Computed values

1. Nb<sub>5</sub>Ge<sub>3</sub> [P6<sub>3</sub>/mcm]: r²SCAN+rVV10 net magnetic moment 0.00 μB per atom
2. GeAs<sub>2</sub>Te<sub>4</sub> [R-3m]: HSE06+D3 net magnetic moment 0.00 μB per atom
3. CaHfBr<sub>6</sub> [P-31m]: r²SCAN net magnetic moment 0.00 μB per atom
4. Tb<sub>4</sub>RhIn [F-43m]: r²SCAN (remark: 4f moments left out) net magnetic moment 0.00 μB per atom
5. Ca<sub>3</sub>La<sub>2</sub>Ge<sub>3</sub>O<sub>12</sub> [Ia-3d]: r²SCAN net magnetic moment 0.00 μB per atom
6. NaInTi(PO<sub>4</sub>)<sub>2</sub>(SO<sub>4</sub>) [Cc]: r²SCAN net magnetic moment 0.00 μB per atom
7. Ba3Fe2TeO9 [P63/mmc]: r²SCAN+U net magnetic moment 0.00 μB per atom
8. TiW<sub>7</sub> [P4/mmm]: optB86b-vdW net magnetic moment 0.00 μB per atom
9. SrCeO3 [Pnma]: HSE06 net magnetic moment 0.00 μB per atom
10. LaAuO2 [R-3m]: HSE06 net magnetic moment 0.00 μB per atom
11. LaNi<sub>2</sub>Si<sub>2</sub> [I4/mmm]: r²SCAN net magnetic moment 0.00 μB per atom
12. AlTiN<sub>2</sub> [R-3m]: r²SCAN net magnetic moment 0.00 μB per atom
13. BaAl2Te4 [P4/nbm]: r²SCAN+rVV10 net magnetic moment 0.00 μB per atom
14. hexagonal CaAl<sub>2</sub>O<sub>4</sub>: r²SCAN net magnetic moment 0.00 μB per atom
15. LaLu(PO4)2 [I-4m2]: HSE06 net magnetic moment 0.00 μB per atom
16. rocksalt BeTe: r²SCAN net magnetic moment 0.00 μB per atom
17. InAlO<sub>3</sub> [P6<sub>3</sub>/mmc]: HSEsol net magnetic moment 0.00 μB per atom
18. Sc<sub>9</sub>Sn<sub>3</sub>N<sub>2</sub> [P-3m1]: r²SCAN (remark: the magnetic order is undecided) net magnetic moment 0.29 μB per atom
19. TiWNi6 [P-6m2]: r²SCAN net magnetic moment 0.00 μB per atom
20. Rb<sub>2</sub>CoCl<sub>5</sub> [P4/mmm]: r²SCAN+U net magnetic moment 0.00 μB per atom
21. ScTe<sub>3</sub> [Cmcm]: rev-vdW-DF2 net magnetic moment 0.00 μB per atom
22. Ca<sub>3</sub>V<sub>2</sub>Si<sub>3</sub>O<sub>12</sub> [Ia-3d]: r²SCAN+U (remark: the magnetic order is undecided) net magnetic moment 0.20 μB per atom
23. SrZrP2 [R-3m]: HSE06 net magnetic moment 0.00 μB per atom
24. ZrNi<sub>2</sub>Zn<sub>3</sub> [Imm2]: r²SCAN net magnetic moment 0.00 μB per atom